crystal, space group, case, theory, remark, result
Nb6WIr, No. 38, "neutral H(i), 32-atom cell", HSE12s, -, density of states within about 0.4 eV of the Fermi level 0.548 states/eV per atom
CaNiSi3, No. 107, "neutral v(Ni), 25-atom cell", MS-B86bl, -, density of states within about 0.4 eV of the Fermi level 0.298 states/eV per atom
Au7AgIn6Sn2, No. 25, -, hybrid DFT (HSE06), -, density of states within about 0.4 eV of the Fermi level 0.287 states/eV per atom
Ge3Si5C6, No. 1, -, mBEEF, -, density of states within about 0.4 eV of the Fermi level 0.102 states/eV per atom
Ag2TcBr6, -, "Mg(Ag) in a sheet, 1 in 8", hybrid DFT (HSE06), "doubtful: the cells may differ in a second way, such as a distortion that only some of them made, so their differences needn't come from the stated change", density of states within about 0.4 eV of the Fermi level 0.409 states/eV per atom
Hf3Zr2N5, No. 8, -, r2SCAN+SOC, -, density of states within about 0.4 eV of the Fermi level 0.315 states/eV per atom
Ba2Si3Ge, No. 44, -, DFT (LDA), -, density of states within about 0.4 eV of the Fermi level 0.521 states/eV per atom
Fe2Si, No. 189, "Co(Fe) (13-fold site), 1 in 18", DFT-PBEsol, doubtful: it relaxed to a cell whose proportions differ from the given one's by over 8%, density of states within about 0.4 eV of the Fermi level 0.886 states/eV per atom; spin polarisation near the Fermi level -31.87 %; net spin moment of the cell 30.75 μB; largest spin moment on one atom 2.072 μB